Computed values

With PBEsol, we obtain for Ta7Fe (Im-3m, #229) a mean density of states in a window of roughly ±0.2 eV centred on E_F of 1.182 states/eV per atom. Calculations on CaIrO3-type ferric oxide (under biaxial strain of -2.4% in the (010) plane) with r²SCAN yield a mean density of states in a window of roughly ±0.2 eV centred on E_F of 0.270 states/eV per atom, a spin polarization near E_F of 45.01 %, a highest spin magnetic moment among all atomic sites of 4.090 Bohr magnetons, a strain energy E_s of 12.53 meV atom⁻¹ and an average of the two in-plane principal stresses (tension taken as positive) of -8.509 GPa. Experimentally, unstrained Fe2O3 (α, R-3c) has an ordered moment of 4.9 μB (for Fe, 4.2 K). With PBEsol, we obtain for CaLi2Al (P6_3/mmc, #194) a mean density of states in a window of roughly ±0.2 eV centred on E_F of 0.553 states/eV per atom. With mBEEF, we obtain for TaMo6 (R-3m, #166) a mean density of states in a window of roughly ±0.2 eV centred on E_F of 0.475 states/eV per atom. With PBEsol, we obtain for InGaSb2 (P4/mmm) (+3% uniaxial strain along [110]) a mean density of states in a window of roughly ±0.2 eV centred on E_F of 0.580 states/eV per atom and a mean Fermi speed of 8.611 10⁵ m/s. Calculations on Ir7Pt (Fmm2, #42) ([001] axis strained uniaxially by +1.5%) with r²SCAN yield a mean density of states in a window of roughly ±0.2 eV centred on E_F of 1.278 states/eV per atom, a strain energy E_s of 4.591 meV atom⁻¹ and a uniaxial stress (+ tensile, − compressive) of 6.528 GPa. With WC, we obtain for Zr2TiC2 (P4/mbm, #127) a mean density of states in a window of roughly ±0.2 eV centred on E_F of 0.825 states/eV per atom. Calculations on Ge2SnSe2Te2 (C2/m, #12) with rev-vdW-DF2 yield a mean density of states in a window of roughly ±0.2 eV centred on E_F of 0.405 states/eV per atom.